{"compound": "Se4TeZn5", "space_group": "Cm", "method": "HSE06", "calculated largest energy gap near the Fermi level [eV]": 1.871, "calculated electronic gap between occupied and empty levels [eV]": 1.871}
{"compound": "As2Mg2Pd3", "space_group": "C2/m", "method": "PBEsol", "formation energy from the elements [eV atom⁻¹]": -0.55}
{"compound": "AlCuMnPt", "space_group": "F-43m", "method": "r2SCAN", "electronic DOS in a window of about ±0.2 eV centered on the Fermi energy [states/eV per atom]": 0.365, "mean magnitude of the group velocity on the Fermi surface [10⁵ m/s]": 7.932, "spin polarisation in the vicinity of the Fermi level [%]": -17.99, "shear modulus (VRH average) [GPa]": 41.26, "E_Hill [GPa]": 114.0, "C11 [GPa]": 172.6}
{"compound": "Rh5AuIn4", "space_group": "P4/mmm", "system": "neutral Au vacancy, 40-atom cell, from the pure elements", "method": "PET-OMAD-S (machine-learned potential)", "defect formation energy [eV]": 1.48}
{"compound": "Ge2NbSi4W2", "space_group": "I4mm", "system": "(110) facet, 6.9 Å thick film", "method": "HISS", "electronic DOS in a window of about ±0.2 eV centered on the Fermi energy [states/eV per atom]": 0.470}
{"compound": "BMg3N3", "space_group": "P4/mmm", "system": "neutral native B interstitial, cell size N_atoms = 56", "method": "r2SCAN", "displacement d_max of the most displaced host atom [Å]": 0.726}
{"compound": "HgPb3Te4", "space_group": "Pm-3m", "method": "LDA", "calculated bandgap [eV]": 0.00}
{"compound": "K2PdTe2", "space_group": "Cmc21", "method": "MACE-MPA-0 (machine-learned potential)", "V/N [Å³ per atom]": 34.8}
{"compound": "Mg2SeTe", "space_group": "P4/mmm", "method": "PBEsol", "calculated minimum direct energy gap [eV]": 0.934}
{"compound": "AgBa2Sr", "space_group": "Pnma", "system": "(100) facet, 8.5 Å thick film", "method": "LDA", "electron work function [eV]": 2.45}
{"compound": "ScZr5Ru4", "space_group": "P4/mmm", "method": "PET-OMat-S (machine-learned potential)", "C44 [GPa]": 50.81, "Poisson's ratio (Voigt–Reuss–Hill average)": 0.297, "polycrystalline longitudinal sound velocity [km s⁻¹]": 4.908, "aggregate shear-wave velocity V_S [km s⁻¹]": 2.639, "Debye temperature from elastic constants [K]": 330.8}
{"compound": "Cl2FRb", "space_group": "P4/mmm", "system": "(110) facet, 11.2 Å thick film", "method": "HSE06", "calculated bandgap [eV]": 4.24}
{"compound": "AgPd15Sn4", "space_group": "P4/mmm", "system": "Bi at the Sn position (site 2 of 2), substitution level 1/8", "method": "N12", "electronic DOS in a window of about ±0.4 eV centered on the Fermi energy [states/eV per atom]": 0.595}
{"compound": "O6TaVZn", "space_group": "Cm", "method": "PBEsol+U", "remark": "doubtful", "m_e* [m₀]": 2.54}
{"compound": "GeI2La2", "space_group": "R-3m", "system": "P at the Ge position, substitution level 1/7", "method": "rVV10", "remark": "doubtful", "energy of substitution [eV]": -1.75}
{"compound": "Al3MnV12", "space_group": "Pmmm", "system": "neutral vacant vanadium site (site 1 of 5), cell size N_atoms = 32", "method": "PBEsol", "electronic DOS in a window of about ±0.4 eV centered on the Fermi energy [states/eV per atom]": 1.208}